First-principles data

Compound, Space group, Case, Functional, Remark, Surface energy γ [J/m^2]
cobalt nickel silicide CoNi3Si8, "Pm-3m, No. 221", "(1 0 0) slab, spin polarization neglected", DFT-r2SCAN, -, 1.95
Ba3Pb6Te2Se7, P-31m, (5-1-42) surface, r2SCAN+rVV10, -, 0.45
WNiPt, Imm2, "(013) surface, no spin", DFT-r2SCAN, -, 2.73
Zr3V2Si3C, P63/mcm, (10-10) surface, DFT-r2SCAN, -, 2.00
IrPt8Zn2Al intermetallic, "P4/mmm, No. 123", (1 1 3) slab, DFT-r2SCAN, -, 1.67
Na6O(CO3)2(11-20) surface, "R-3, No. 148", -, DFT-r2SCAN, -, 0.32
calcium scandium oxide Ca2Sc2O5, "P-3m1, No. 164", (10-16) slab, r2SCAN+rVV10, perhaps lowered by a distortion, 1.08
Ca3(PO4)2, P21/c, (111) surface, DFT-r2SCAN, -, 0.71
TmZrGa4 intermetallic, "I-4m2, No. 119", (1 1 6) slab, DFT-r2SCAN, perhaps lowered by a distortion, 1.19
zirconium copper hydride ZrCuH, "P4/nmm, No. 129", (1 1 0) slab, DFT-r2SCAN, -, 1.86
Y6Pt7Cu intermetallic, "R-3, No. 148", (3-2-12) slab, DFT-r2SCAN, -, 1.19
barium thorium molybdenum antimonide Ba3Th3MoSb2, "P-62m, No. 189", (21-30) slab, DFT-PBEsol, -, 0.63
Bi2O2(SO3), P1, (101) surface, DFT-r2SCAN, may be polar, 0.57
aluminum fluoride AlF3, "Pm-3m, No. 221", (1 0 0) slab, DFT-r2SCAN, -, 1.00
Li3Ag2AuGa6O12(2-1-13) surface, "P-31m, No. 162", -, DFT-r2SCAN, may be polar, 1.13
titanium lead carbide Ti4PbC3, "R-3m, No. 166", (0001) slab, DFT-r2SCAN, -, 1.29
niobium iron silicide NbFeSi2, "Pbam, No. 55", (1 0 0) slab, DFT-r2SCAN, -, 2.21
lutetium copper aluminum silicide Lu3Cu3AlSi2, "Cmc21, No. 36", (0 1 1) slab, DFT-r2SCAN, -, 1.41
lithium indium antimonide Li3InSb2, "I-42d, No. 122", (2 1 3) slab, r2SCAN+rVV10, -, 0.59
Co2NiSn3 intermetallic, "Cmmm, No. 65", (0 1 0) slab, DFT-r2SCAN, -, 1.13
chromium gold boride Cr2AuB2, "I-4m2, No. 119", (0 0 1) slab, DFT-r2SCAN, -, 1.42
(N2O)(SO2F2)2(1 0 0) surface, "P1, No. 1", -, r2SCAN+rVV10, -, 0.10
Mg2Al2Si6C7O3(10-11) surface, "P-3m1, No. 164", -, r2SCAN+rVV10, -, 3.16
KIn4 intermetallic, "I4/mmm, No. 139", (1 0 1) slab, DFT-r2SCAN, -, 0.48